Calculated properties

ωB97X-D3(BJ) gives gaseous B2H6⁺ (doublet, cation of: diborane) a lowest net atomic charge on B from Hirshfeld population analysis of 0.20 e, a highest Hirshfeld charge on any B atom of 0.21 e, a lowest net atomic charge on H from Hirshfeld population analysis of 0.05 e, a highest Hirshfeld charge on any H atom of 0.14 e, a lowest Hirshfeld spin population (N_α − N_β) on one B atom of 0.12 and a maximum Hirshfeld N_α − N_β on one B atom of 0.25.